First-principles data

compound  symmetry  system  method  result  lab value
bcc Fe  Im-3m  substitutional silver dopant, 1 out of 32  DFT-LDA  density of states within about 0.4 eV of the Fermi level 1.106 states/eV per atom; spin polarisation near the Fermi level 19.72 %; largest spin moment on one atom 2.239 μB  -
monoclinic PbGeO2  Pc  isolated sheet, layer count 2  HSE06@PBE  calculated band gap 2.85 eV  -
ScInAlN3  P3m1  (11-20) surface, 6.2 Å film  DFT (PBEsol)  electron affinity 4.14 eV  -
HfSeTe  P3m1  neutral Hf vacancy, 27-atom cell  rev-vdW-DF2  density of states within about 0.4 eV of the Fermi level 0.341 states/eV per atom  -
rhombohedral ordered Hf0.5Zr0.5C  R-3m  -  DFT (PBEsol)  density of states within about 0.4 eV of the Fermi level 0.155 states/eV per atom  -
trigonal SnSi2Ge3  P3m1  -  DFT (PBEsol)  lattice constant a 4.065 Å; lattice constant c 9.962 Å; density 4.576 g/cm³; mean distance to the nearest neighbour 2.441 Å; shortest distance between two atoms other than H 2.407 Å  -
(100) orthorhombic MgSiN2 surface  Pna21  d_slab = 13.3 Å  DFT (PBE)  surface energy 1.87 J/m²  -
hexagonal WP  P-6m2  neutral tungsten vacancy, W-rich case, periodic cell with 36 atoms  DFT (PBEsol)  formation energy 1.10 eV  -
(100) orthorhombic CoAuSi2 surface  Pmn21  d_slab = 7.0 Å  vdW-DF-cx  work function 4.70 eV  -
tetragonal NaBiSO  I41md  -  r2SCAN meta-GGA  formation energy -1.02 eV per atom  -
wurtzite HgTe  P63mc  (11-20) surface, 4.6 Å film  HSE06 hybrid DFT  ionization potential 5.60 eV  HgTe (F-43m): ionisation energy = 5.5 eV (photoelectric threshold)
C15 MgZn2  -  -  SCAN  density of states within about 0.4 eV of the Fermi level 0.247 states/eV per atom  -